amorphous In-Ga oxide (In:Ga = 3:1), O atom (bonded to 3 In and 1 Ga; to 2 In and 2 Ga without the defect; 3.59 Å from the defect) at an O vacancy holding one H (charge +1; as H on metal; the missing O was bonded to 2 In and 2 Ga; nearest metals Ga at 1.9 Å, In at 2.3 Å, Ga at 2.4 Å, In at 2.5 Å and Ga at 3.4 Å) by r²SCAN (remark: not checked against measurements; a learned potential made the glass; the structure isn't a minimum in HSE06; includes a lasting rearrangement of the glass; without the cell's charged background, about 0.2 eV higher per unit of positive charge; with the core hole its sign may differ) => initial-state O 1s binding-energy shift (relative to its element's mean in the defect-free film) -0.03 eV, initial-state O 1s binding-energy shift (relative to the same atom without the defect) -0.28 eV
wurtzite AlN with Mg on 18.8% of the cation sites and compensating vacancies on 6.25% of the N sites, stress-free, one quasi-random Al39Mg9N45 cell, uniform polarization reversal through the layered hexagonal structure by r2SCAN+rVV10 (remark: not checked against measurements) => switching barrier 97.7 meV per formula unit, energy of the reversed state relative to the start, with the dopants left in place 10.6 meV per formula unit
C in Fd-3m, Sn on C's site next to interstitial H, net spin 1 μB at charge 0 and 0 μB at charge -1 by HSE06 (remark: the pair isn't bound at some charges; such values missed their lab check) => emission width at 0 K (electron capture at charge 0) 0.33 eV, emission width at 0 K (hole capture at charge -1) 0.29 eV
a-Si3N4 surface (4.3 NH2 nm⁻², 4.3 NH nm⁻²), loss peak (mostly the scissor of NH2 bonded to Si; the higher in wavenumber of 2 such) in the infrared difference spectrum (after less before, reacting groups only, field normal to the surface, 20 cm-1 line width) of the step N-H* + SiMe3(NMe2) → N-SiMe3* + HNMe2, 1.2 nm² surface cell by r2SCAN+rVV10 (remark: not checked against measurements; one small patch, and a learned potential made the glass; the product may have lower forms) => infrared intensity lost (per cell, as that of one line of the same height) 41 km/mol